DFT results

crystal & symmetry & case & theory & result \\
\hline
Y2NF2Br & P-6m2 & - & LDA & volume 16.6 Å³ per atom \\
TiNiSn & F-43m & on the lattice of HfNiSn & WC & net magnetic moment μ 0.00 Bohr magnetons per atom \\
Na3Ca2VO6 & Fddd & - & PBE+U & enthalpy of formation -2.54 eV/atom \\
ordered RbTa0.5Nb0.5O3 & Pmm2 & - & HSE06@PBE & calculated bandgap 4.12 eV \\
CrHfC2 & R-3m & on the lattice of CrNbC2 & LDA & density of states N(E) averaged over approximately EF ± 0.2 eV 0.680 states/eV per atom; average band velocity magnitude at EF 2.358 10⁵ m/s; spin polarisation near the Fermi level 18.82 %; max. atomic spin moment ms 0.448 μ_B \\
CoAu2Ag & C2/m & -0.8% uniaxial strain along [100] & EAM (force field) & strain energy per atom 0.415 meV/atom; applied uniaxial stress (σ > 0 for tension) -1.082 GPa \\
Ca2ScMnBi4 & P-4m2 & - & r²SCAN & net magnetic moment μ 0.49 Bohr magnetons per atom \\
Ge3Si11 & R3m & +1% uniaxial strain along [0001] & PBE0 & calculated minimum vertical band gap 2.489 eV \\
Cs2TaNbO6 & P4/mmm & - & GGA-PBEsol & shear modulus (VRH average) 123.5 GPa; aggregate Young's modulus Y (VRH) 303.6 GPa; elastic constant C11 369.6 GPa; elastic constant C12 96.07 GPa; elastic constant C13 95.91 GPa \\
kieserite-type MgH2SeO5 & - & +3% uniaxial strain along [010] & PET-OMat-S (machine-learned potential) & strain energy per atom 1.857 meV/atom; applied uniaxial stress (σ > 0 for tension) 1.746 GPa \\
Ga2AlN2P & P3m1 & - & GGA-PBE & density of states N(E) averaged over approximately EF ± 0.4 eV 0.066 states/eV per atom \\
SnSi6C3 & Cm & at 9 GPa & r²SCAN & density of states N(E) averaged over approximately EF ± 0.2 eV 0.186 states/eV per atom \\